Simulation summary

- fluorine-terminated m-HfO₂(001) with a bridging F density of 7.6 nm⁻², Cl atom (bonded to Ti; Cl-Ti 2.17 Å) of intact adsorbed TiCl4, at a coverage of 0.95/nm²: HSE06 ΔSCF on r²SCAN+rVV10 geometries (remark: its lab check passed, but had no case like this; one of several forms of this termination; the surface is metastable, as it has a lower form) Cl 2p3/2 core-level binding energy (CLBE, from the surface's pre-adsorption vacuum level, aligned to one measured peak) 204.86 eV